Simulation summary

AM05 predicts that orthorhombic B₂MoNb (Amm2) has a volume of 10.6 Å³ per atom. LAK predicts that hexagonal cadmium cyanamide (P6₃/mmc) (remark: doubtful) has a mean electron mass of 0.63 electron masses. LDA+U predicts that In3GaP4O16 (C2) (remark: doubtful) has a hole mass (harmonic mean over directions) of 6.668 m_e. PET-OMAD-S (machine-learned potential) gives trigonal Cd₃SeTe₂ (P-3m1) a bulk modulus of 55 GPa. PBEsol+DMFT predicts that rhombohedral NiPt₃S₈ (R-3m) ((10-10) plane strained biaxially by +0.8%) has a largest lasting moment of a d shell in the paramagnet of 0.015 μB and a largest instantaneous moment of a d shell of 1.107 μB. DFT-PBEsol gives AlGaV2O8 (Cm) (remark: doubtful) a mean electron mass of 2.02 electron masses. r²SCAN+D3(BJ) gives hexagonal MoS₂Se₂Ta (P-6m2) ((0001) plane strained biaxially by +1.6%) a lattice constant a of 3.364 Å, a lattice constant c of 12.52 Å, a density of 6.753 g/cm³, a mean distance to the nearest neighbour of 2.508 Å, a shortest distance from Ta to its first shell of neighbours of 2.477 Å and a longest distance from Ta to its first shell of neighbours of 2.477 Å. DFT-r2SCAN predicts that SrPt2SbGe (P4/nmm) has a density of states within about 0.2 eV of the Fermi level of 0.442 states/eV per atom. HSE12 gives cubic EuLaMg₂ (Fm-3m) a net moment of 1.85 μB per atom. DFT-PBEsol predicts that orthorhombic Ga₃Nb₂Ti (Cmmm) has a calculated band gap of 0.00 eV. DFT-PBEsol predicts that trigonal AlF₆NiTl (P312) has a volume of 15.2 Å³ per atom. DFT (LDA) gives orthorhombic AuPt₅ (Cmmm) (remark: doubtful: it includes the strain energy of another functional's geometry) an energy of formation of 0.07 eV per atom.